Calculated properties

1. TiCuTlTe<sub>3</sub> (010) in P2<sub>1</sub>/m, t<sub>film</sub> = 5.8 Å: r2SCAN workfunction 4.86 eV